Calculated properties

Calculations on Pb2BiNbO6 [Pmm2, #25] with MACE-MPA-0 (machine-learned potential) yield a minimum optical phonon frequency ω_min at the Γ point (imaginary modes negative) of -118.6 1/cm. With DFT (PBE), we obtain for ordered PbS0.75Se0.25 [R-3m, #166] ([0001] axis strained by -2.4%, remaining dimensions unchanged) a calculated VBM–CBM gap of 0.3 eV.